Within r2SCAN+rVV10, SnSe(111) [Cmcm]/rhombohedral InBO3(10-14) is found to have an interface dipole of -0.67 eV.